[r2SCAN meta-GGA] orthorhombic IrPtGe2 [Pmn2_1, No. 31]: shear modulus = 83 GPa, Young's modulus = 217 GPa
[HSE06 with spin-orbit coupling where it matters, averaged at 300 K, over all directions] tetragonal Cu2MgSiSe4 [I-42m, No. 121]: mean hole mass in HSE06 = 0.84 mₑ